2×1-reconstructed Si(100) slab with both atoms of every dimer singly H-terminated, surface Si atom (bonded to H and 2 Si, and to Ge of the adsorbate; level with the adsorbate-free surface's top heavy atom) beside reacted GeCl4 (split into Cl3Ge (on Si) and Cl (on Si)), at a coverage of 0.85/nm² | r²SCAN+rVV10 (remark: other products may be lower) | bond distance R(Si–H) 1.50 Å | minimum Si–Si bond length 2.34 Å | Si-Si bond length (max) 2.37 Å | distance from surface Si to the bonded Ge atom of the adsorbate 2.41 Å